DFT results

With optB88-vdW//r²SCAN+rVV10, we obtain for the reaction aniline → C6H6N(CH3)* + H* (in which the surface's O-C bond parts, with what it took from the surface in brackets) on OCH3-covered SiO2(101) in the α-cristobalite phase with an areal density of 4.9 OCH3/nm² (A = 1.63 nm² per cell) (remark: not checked against measurements; a product has no bond to the surface, and might desorb) a ΔE_rxn (separated reactants → adsorbed products) of -1.12 eV. With r²SCAN+rVV10//rev-vdW-DF2, we obtain for the reaction cyclo[CCCH2CH2CCCH2CH]* → cyclo[CCCH2CHCCCHCH2]* + H* on Rh(211) (remark: not checked against measurements; the slab's lower magnetic state isn't used) a reaction energy for separately adsorbed reactants and products of -0.11 eV. Calculations on the reaction BuNH2 → C4H11N* (in which the surface's N-Si bond parts; BuNH2 = butylamine) on amorphous Si3N4 with surface densities of 4.3 NH2 and 4.3 NH per nm² (A = 1.16 nm² per cell) with ωB97M-V//r²SCAN+rVV10 (remark: not checked against measurements; its edge-sharing tetrahedra may be unusually reactive; one patch of a glass that a learned potential made; other bonds change too; the slab has a lower form) yield an E(adsorbed products) − E(separated reactants), with the surface annealed of -1.41 eV. Calculations on the reaction Al(Me-amd)Cl2* → AlCl2* + Me-amd* on Al-terminated RuAl(100) (Me-amd: N,N'-dimethylacetamidinate) with rev-vdW-DF2 (remark: this method puts whole depositions too far uphill) yield a reaction energy for separately adsorbed reactants and products of 0.41 eV. With r²SCAN+rVV10//rev-vdW-DF2, we obtain for the reaction Ni(CH2CHCH2)(Cp)* → Ni(CH2CHCH2)* + (Cp)* on Ni/Si-terminated NiSi(010) (axes b < a < c) (remark: this method puts whole depositions too far uphill) a reaction energy for separately adsorbed reactants and products of -2.56 eV. With rev-vdW-DF2, we obtain for the reaction MoO(PhMe)* → Mo(PhMe)* + O* on Mo(110) (remark: this method puts whole depositions too far uphill) a reaction energy for separately adsorbed reactants and products of -0.13 eV. Calculations on the loss of one H atom from adsorbed CH3NH2 to the Co/Si-terminated CoSi(100) surface, leaving CH2NH2* and H* with r²SCAN+rVV10//rev-vdW-DF2 (remark: not checked against measurements; the slab's lower magnetic state isn't used) yield a reaction energy for separately adsorbed reactants and products of 0.36 eV. Calculations on the reaction SiH2CH3* → SiH* + CH4(g) (elimination from an adsorbed fragment; the group's CH3 leaves with one of its own H atoms) at the two atoms of one dimer (Ge-SiH2CH3 and Ge-H) on otherwise H-terminated Si(001)-(2×1) (A = 2.36 nm² per surface cell) with RPBE//r²SCAN+rVV10 (remark: not checked against measurements) yield a ΔE to the non-interacting products (reaction energy) of 1.47 eV, a surface reaction energy excluding product desorption of 1.55 eV and a product desorption energy of -0.08 eV.